DFT results

substitutional Si at the C site near the interface between SiO2 and the polar faces of 4H-SiC (in 4H-SiC, 3.0 Å from interface 2 on the C face (000-1) facing SiO2, bonded to 4 Si) was studied in DFT-HSE06 (remark: one site in one model; shallow levels aren't counted), where its stable charge state in the p-type limit (E_F at the top of the 4H-SiC valence band) equals 1 e and its equilibrium defect charge with E_F aligned to the bottom of the conduction band of 4H-SiC equals 0.00 e.